We ran DD-RSH-CAM on an arsenic-on-oxygen substitution (As_{O}) in periclase (magnesium monoxide) and found that its nearest-neighbour As–O distance, charge state +7 is 1.70 Å and its magnitude of the As displacement from its lattice site for defect charge +7 is 2.15 Å.